First-principles data

| Formula | Symmetry | Functional | Result |
|---|---|---|---|
| Al6 Cu2 Ni1 Pt1 | P3m1 | r2SCAN | D(E) averaged from about 0.2 eV below to about 0.2 eV above E_F 0.175 states/eV per atom |
| Ta1 Te8 V2 W1 | Imm2 | r2SCAN+rVV10 | D(E) averaged from about 0.4 eV below to about 0.4 eV above E_F 0.435 states/eV per atom; spin polarization near the Fermi level 26.75 %; largest on-site spin moment 1.385 μ_B |
| La2Ni17 | R-3m | PET-OMat-S (machine-learned potential) | formation energy -0.2 eV per atom |
| carbon diselenide (CSe₂) | P4₂/mnm | vdW-DF-cx | G_H 1.85 GPa; Hill-averaged Young's modulus 4.83 GPa; single-crystal elastic constant C11 4.87 GPa; single-crystal elastic constant C12 3.70 GPa; single-crystal elastic constant C13 3.70 GPa |